| Crystal | Space group | Method | Remark | Result |
|---|---|---|---|---|
| ordered CuBS$_{0.5}$Se$_{1.5}$ | No. 5 | r²SCAN+D3(BJ) | - | average electron effective mass 0.43 m_0 |
| Mg$_2$Zn$_4$S$_5$Te | No. 143 | PET-MAD-S 1.6 (machine-learned potential) | - | atomic volume 22.0 Å³/atom |
| Ca2Mn2Rh2AsP3 | C2 | r²SCAN+rVV10 | - | D(E) averaged from about 0.4 eV below to about 0.4 eV above E$_F$ 0.459 states/eV per atom; alloy formation enthalpy from the I$\bar{4}$m2 parent compounds CaMnRhP$_2$ and CaMnRhAs$_2$ 1.652 meV atom⁻¹ |
| ordered AuGaS$_{0.5}$Se$_{1.5}$ | No. 5 | hybrid DFT (HSE06) | doubtful: this method may have relaxed the cell to another structure than the given one | average electron effective mass 0.25 m_0 |
| ZrMoSn2S8 | C2/m | DFT (r2SCAN) | - | atomic volume 23.3 Å³/atom |
| AuInI$_4$ | No. 82 | DFT (r2SCAN) | - | hole effective mass (harmonic mean over directions) 0.953 m_0 |
| Ga$_5$Al$_2$NAs$_6$ | No. 160 | hybrid DFT (HSE06) | - | calculated bandgap 0.00 eV |
| zinc-blende copper(II) oxide | - | MS2 | - | D(E) averaged from about 0.2 eV below to about 0.2 eV above E$_F$ 1.149 states/eV per atom; average Fermi velocity 2.888 10⁵ m/s |